DFT results

polar Pca2₁ ZrO2 containing Ga on 12.5% of cation sites together with compensating O-site vacancies on 3.12% of O sites, (111) layer, +2% biaxial strain, one quasi-random Zr28Ga4O62 structure, lowest polarization-inversion path found with no constraint on the path, 32 formula units by r2SCAN+rVV10 (remark: not checked against measurements; the polar phase is strongly distorted) -> ferroelectric switching barrier 62.3 meV per formula unit
w-ZnO:Ca with Ca at 41.7% of cation sites, cell relaxed to zero stress, single Zn28Ca20O48 SQS, lowest-energy polarization inversion path found with no imposed uniformity, 48 f.u. by DFT (PBEsol) (remark: not checked against measurements) -> ferroelectric switching barrier 20.9 meV per formula unit
polar Pca2₁ phase of Hf0.5Zr0.5O2 with 12.5 cat.% Gd and F on 6.25% of anion sites, cell relaxed to zero stress, single Hf14Zr14Gd4O60F4 SQS, lowest-energy polarization inversion path found with no imposed uniformity, 32 f.u. by DFT-LDA (remark: not checked against measurements; may be too low) -> ferroelectric switching barrier 39.9 meV per formula unit